Simulation summary

r2SCAN meta-GGA predicts that V2InC [#194] has a r2SCAN resistivity of a square wire of width 8 nm at room temperature of 35.6 uOhm cm.